{"formula": "HfZrFe2Ir2Al2", "sg": "P-4m2, tetragonal", "xc": "r2SCAN meta-GGA", "shear elastic modulus [GPa]": 122, "tensile modulus [GPa]": 308, "Poisson's ratio ν": 0.26, "theoretical density [g/cm^3]": 11.6, "B [GPa]": 211, "Ranganathan–Ostoja-Starzewski anisotropy index": 0.01}
{"formula": "Ti4PSe5", "sg": "C2/m, monoclinic", "xc": "r2SCAN meta-GGA", "CIE L*": 69, "a*": 0.00, "yellowness (b*)": 10, "C* value in CIELAB color space": 10}
{"formula": "Fe2PaO4", "sg": "C2/m", "xc": "r2SCAN+U", "net magnetization [Bohr magnetons per atom]": 1.00}
{"formula": "MgB12C2", "sg": "C2/c", "xc": "r2SCAN meta-GGA", "distance between the nearest boron and carbon atoms [angstrom]": 1.63, "B–B nearest-neighbor distance [angstrom]": 1.72, "distance between the nearest magnesium and boron atoms [angstrom]": 2.29}
{"formula": "Sr2Pd4InSn3", "sg": "P-4m2", "xc": "r2SCAN meta-GGA", "worst-axis resistivity scaling figure of merit ρ_0 × λ [×10⁻¹⁶ Ω m²]": 26.0}
{"formula": "CaBiCuSe3", "sg": "P21/m, monoclinic", "xc": "r2SCAN+rVV10", "stiffness matrix element C11 [GPa]": 67.5, "stiffness matrix element C12 [GPa]": 32.5, "stiffness matrix element C13 [GPa]": 46.7, "stiffness matrix element C22 [GPa]": 109, "stiffness matrix element C23 [GPa]": 30.2, "stiffness matrix element C33 [GPa]": 75.3}
{"formula": "Cs3KMg2F9", "sg": "P-3m1", "xc": "r2SCAN meta-GGA", "partial DOS of F 2p states at E_F per eV and F atom": 1.26}
{"formula": "NaCrVF6", "sg": "P-31c, trigonal", "xc": "r2SCAN+U", "ΔE_f [eV atom⁻¹]": -3.04}
{"formula": "Sc2RhPtGa4", "sg": "Amm2, orthorhombic", "xc": "r2SCAN meta-GGA", "real part of the dielectric function at 633 nm": -2.3, "imaginary dielectric function ε_2(633 nm)": 18}
{"formula": "AuZn5Ga2", "sg": "Cm, monoclinic", "xc": "r2SCAN meta-GGA", "unscreened plasma energy of the conduction electrons [eV]": 7.08, "smallest eigenvalue of the unscreened plasma frequency tensor [eV]": 5.80, "lowest plasmon frequency [eV]": 12.67, "plasmonic figure of merit −ε′/ε″ at 633 nm": 0.52, "total solar absorptance of an opaque surface [%]": 24, "luminous transmittance T_lum for a 10 nm thin film [%]": 14}
{"formula": "BaBi4O6Br2", "sg": "I4/mmm, tetragonal", "xc": "r2SCAN+rVV10", "stiffness matrix element C11 [GPa]": 118, "stiffness matrix element C12 [GPa]": 71.5, "stiffness matrix element C13 [GPa]": 24.7, "stiffness matrix element C33 [GPa]": 39.8, "stiffness matrix element C44 [GPa]": 24.3, "stiffness matrix element C66 [GPa]": 61.2}
{"formula": "YCr2B6", "sg": "Immm, orthorhombic", "xc": "r2SCAN meta-GGA", "stiffness matrix element C11 [GPa]": 429, "stiffness matrix element C12 [GPa]": 73.7, "stiffness matrix element C13 [GPa]": 72.7, "stiffness matrix element C22 [GPa]": 352, "stiffness matrix element C23 [GPa]": 152, "stiffness matrix element C33 [GPa]": 486}